* hexagonal Ge1 N2 Sc3 (P63/mmc): PET-MAD-S 1.6 (machine-learned potential) elastic tensor component C44 124.6 GPa, Poisson's ratio from the Hill-averaged bulk and shear moduli 0.179, vL (polycrystal) 8.046 km s⁻¹, transverse elastic wave velocity in the polycrystal 5.032 km s⁻¹, Debye temperature derived from elastic moduli 687.0 K
* Na2MnF6 (P-31m), spins ferromagnetic: r2SCAN+rVV10 maximum spin magnetic moment on a single atom 2.571 μ_B
* monoclinic C2H12Ga2N2 (P21/c): r2SCAN+rVV10 (remark: doubtful) harmonic average of the effective mass of holes over crystal directions 2.461 m₀
* orthorhombic Fe1 Ni14 Pt1 (Amm2): PBEsol lowest q = 0 optical phonon frequency ν_opt (minus sign if imaginary) 94.40 1/cm
* hexagonal B2 Ca1 La1 Ni6 Pt2 (P6/mmm): PBEsol+DMFT computed electronic band gap 0.00 eV
* CrMn2Cl6 (C2/m): LDA computed electronic band gap 0.00 eV
* orthorhombic Co1 Ge1 Hf1 (Pnma), +2.4% equibiaxial strain in (001), other strain components zero: PBEsol (remark: doubtful: the average over energy may be far from the value at the Fermi level itself, and can even change the other way) D(E) averaged from about 0.4 eV below to about 0.4 eV above EF 0.714 states/eV per atom
* FeSi2 (Cmce): r2SCAN bulk modulus 197 GPa; vs measured: bulk modulus = 243.5 GPa